First-principles data

## HfZrO4 (HZO) [#7], C_{O} defect, O site, 1 Hf + 2 Zr neighbours at a mean 2.11 Å, net moment 1 μB at charge +1 and 0 μB at charge 0, metastable form at charge +1
DD-r2SCAN results
remark: one charge is never the lowest (negative U); the host also self-traps holes; such values missed their lab check
vertical transition energy for radiative hole capture, initial charge state 0: 2.29 eV
Franck-Condon photoionization energy for hole release from charge +1: 4.51 eV

## monoclinic hafnium oxide, C_{O}-Sn_{Hf} pair, O site in a shell of 3 Hf, mean radius 2.08 Å, charge states +2 and +1 with net moments of 0 μB and 1 μB respectively, the +2 state being metastable
r²SCAN results
remark: a lower electronic state was found; one charge is never the lowest (negative U); such energies were too low in their lab check
photon energy of vertical emission on electron capture at charge +2, if radiative: 1.72 eV
Franck-Condon photoionization energy for electron release from charge +1: 4.22 eV

## corundum (alumina), Fe_{i} defect, net magnetization 0 μB (q = +2), 1 μB (q = +1), metastable geometry for q = +1
DD-r2SCAN results
remark: the spin is unsure; a lower electronic state was found; such values missed their lab check
photon energy of vertical emission on electron capture at charge +2, if radiative: 2.38 eV
Franck-Condon photoionization energy for electron release from charge +1: 5.89 eV
vertical transition energy for radiative hole capture, initial charge state +1: 4.26 eV
Franck-Condon photoionization energy for hole release from charge +2: 7.77 eV

## diamond cubic Si [Fd-3m], Pt on Si's site next to S on Si's site, net spin 0 μB at charge +2 and 1 μB at charge +1
r²SCAN results
remark: such energies were too low in their lab check
photon energy of vertical emission on electron capture at charge +2, if radiative: 0.58 eV
Franck-Condon photoionization energy for electron release from charge +1: 0.75 eV
Franck-Condon photoionization energy for hole release from charge +2: 0.19 eV

## bixbyite In2O3 [Ia-3], Mg on In's site next to a vacancy of In, on the In site with 6 O neighbours at a mean 2.18 Å and the In site with 6 O neighbours at a mean 2.19 Å, net spin 0 μB at charge -2 and 1 μB at charge -3, in a metastable form at charge -2
r²SCAN results
remark: one charge is never the lowest (negative U); a lower electronic state was found; the pair isn't bound at some charges; the host also self-traps holes; such energies were too low in their lab check
vertical transition energy for radiative hole capture, initial charge state -3: 0.15 eV

## rutile TiO2 [P42/mnm], Tc on Ti's site, net spin 0 μB at charge +3 and 1 μB at charge +2
r²SCAN results
remark: depends on the cell's size; such energies were too low in their lab check
photon energy of vertical emission on electron capture at charge +3, if radiative: 0.77 eV